La3As5O12 (R3) was studied in HSE, where its theoretical E_gap equals 4.7 eV.
the K4Hf3Ti9N16(101) surface (P4mm, tetragonal) was studied in r²SCAN, where its E_surf equals 1.4 J/m2.
In the lab, SiP (Cmc21) shows a density of 2.4 g/cm³ (powder). SiP (R3m, rhombohedral) was studied in r²SCAN, where its crystallographic density Dx equals 2.29 g/cm3 and its energy of cohesion equals 4.21 eV per atom.
Within r²SCAN, Sc7O6N3 (P-31m) is found to have an atomic volume of 12 Å^3/atom.
KTi3Sb4Te (P6/mmm, hexagonal) was studied in r2SCAN+rVV10, where its shear modulus equals 9 GPa and its modulus of elasticity equals 25 GPa.
the ScW2Mo(001) surface (P4/nmm, tetragonal) was studied in r²SCAN, where its electron work function equals 2.9 eV.
the Zn2AuAlTe4(101) surface (I-42m, tetragonal) was studied in r²SCAN, where its E_surf equals 0.3 J/m2.
Within r²SCAN, BaCaSi (P4/nmm) is found to have a net magnetic moment μ of 0.0 μB per atom.
Li15Mg3N7 (P3m1, trigonal) was studied in r²SCAN, where its E_form equals -0.6 eV per atom.
Be18Hf18TiTe18 (Pmm2, orthorhombic) was studied in r2SCAN+rVV10, where its atomic volume equals 21 Å^3/atom.
Hf2Sb (C2/m, monoclinic) was studied in r²SCAN, where its atomic volume equals 22 Å^3/atom.
the Ti8ON3(11-1) surface (C2/m, monoclinic) was studied in the study of adsorption in BEEF-vdW (on RPBE's structures), where its BEEF-vdW error estimate for E_ads(H) equals 0.11 eV.
Within derived from a search for surface states (r2SCAN+rVV10), SrCa2Pb4S7 (I4/mmm, tetragonal) is found to have a surface band gap as a percentage of the bulk gap at the semi-local level of 99 %.
Within r2SCANh, BaUO4 (Pbcm, orthorhombic) is found to have an atomic volume of 16 Å^3/atom.
Within r²SCAN, Rb14Si4Te3F24 (R3, rhombohedral) is found to have a bulk modulus of 17 GPa.
Measurements on K3SnTe3 (monoclinic) find a density of 3.66 g/cm³ (X-ray density). Within r2SCAN+rVV10, K3SnTe3 (C2/m) is found to have a crystallographic density Dx of 3.70 g/cm3, an energy above the lowest-energy combination of other phases of 6 meV per atom and an energy of cohesion of 2.94 eV per atom.
Within r²SCAN, CoIrB4 (Pmm2) is found to have a maximum local magnetic moment of 0.58 Bohr magnetons, a magnetisation μ0M of 0.00 T, a magnitude of the spin polarisation P at the Fermi energy of 0.00 % and an energy by which FM order is favored over the best competing order of -13 meV per magnetic atom.
WMo2Te6 (Cmcm) was studied in optB86b-vdW, where its net magnetic moment μ equals 0.0 μB per atom.
Within GGA-PBEsol, Tl2OsO5 (P63/m, hexagonal) is found to have a shear modulus of 11 GPa and a modulus of elasticity of 28 GPa.
SrLaCrGeO6 (F-43m) was studied in r2SCAN+rVV10, where its E_form equals -2.9 eV per atom.
Within an optimally tuned hybrid (PBE-based, with a spin-orbit correction), Sr3Al(BO3)3 (R-3, rhombohedral) is found to have an excess of the minimum direct energy gap over Eg as predicted by the optimally tuned hybrid of 0.13 eV.
Within r2SCAN+rVV10, the Sb3AsS4Br3Cl(20-1) surface (P1, triclinic) is found to have an E_surf of 0.2 J/m2.
Within r²SCAN, the (010) surface of VS (P63/mmc) is found to have a non-dissociative H2 adsorption energy with the r2SCAN functional of -0.33 eV.
Within r2SCAN+rVV10, Cs2TiTe3 (C2/m, monoclinic) is found to have a crystallographic density Dx of 4.28 g/cm3, an energy above the lowest-energy combination of other phases of 22 meV per atom and an energy of cohesion of 3.46 eV per atom.